First-principles data

PdCo (P-3m1), (10-10) face, 9.1 Å thin film / DFT (LDA) / DOS within ~0.2 eV of E_F 1.090 states/eV per atom / electron spin polarization in an energy window around E_F -57.93 % / maximum atom-resolved spin moment 1.837 μ_B
HgZn3S4 (Cm) / PBEsol+D3(BJ) / computed E_gap 1.12 eV
CoAgAl2 (P4/mmm), neutral Ag vacancy, 32-atom cell, from the pure elements / DFT (PBEsol) / formation energy E_f 0.60 eV
LaLuS3 (P21/m) / HSE06@PBE / computed lowest direct bandgap 2.914 eV